Simulation summary

Formula & Space group & System & experimental value & Method & Calculated bandgap energy [eV] \\
\hline
w-BN & P6$_{3}$mc, #186 & under biaxial strain of -1.5% in the (0001) plane & unstrained BN (phase not stated): band gap 6.4 eV (300 K, indirect) & B3PW91 & 6.9 \\